First-principles data

Task: estimate the r²SCAN+rVV10 result for the reaction Si-N + HCl → Si-Cl + H-N of one molecule with one Si-N bond in hydrogenated silicon-rich silicon nitride (SRN, a-SiN:H, H atomic fraction 13%) represented by Si52N56H16 (scission of a representative 1.71 Å bond, with 4 N around the attacked silicon and 3 Si around the leaving nitrogen, whose other bonds lie 105° and 117° from it) (remark: not checked against measurements; the glass is a bond-switching model).
Answer: energy of the molecular precursor state relative to the gas-phase molecule plus the empty glass -0.08 eV

Task: estimate the PBEsol ΔSCF on r²SCAN geometries result for a strontium-on-hafnium substitution (Sr_Hf) in HfZrO4 (space group Pc, no. 7) (polar orthorhombic phase, Hf and Zr in alternate (001) planes, charge 0, atom: Sr with 8 O at 2.34 to 2.88 Å, part of the defect) (remark: such values missed their lab check, which had only other elements).
Answer: Sr 3d binding energy minus that of strontium substituting for hafnium in charge state -2 1.20 eV

Task: estimate the r²SCAN+rVV10 result for the band of the symmetric C-H stretch of CH3 bonded to O (3 modes per cell) at the reacting site before the step O-Hf(OMe)3* + H2S → O-Hf(OMe)2(SH)* + MeOH (earlier: Hf(OMe)4 monomer binds at O-H and loses OMe as MeOH) on low-cristobalite SiO2(101) (single-silanol coverage: 4.9 nm⁻²) (in-plane cell area of 1.6 nm²).
Answer: mean bond length ⟨r⟩ of the stretching bonds 1.095 Å and Cartesian spring constant between the bonded atoms along the internuclear axis 29.1 eV/Å²

Task: estimate the rev-vdW-DF2 result for the CH3C(CH)(CH3)NH2/W(110) adsorption system.
Answer: net Bader charge of the adsorbate -0.77 e, work function change upon adsorption at one adsorbate per 1.14 nm² -1.00 eV and top harmonic vibrational frequency of the adsorbed species 3397 cm-1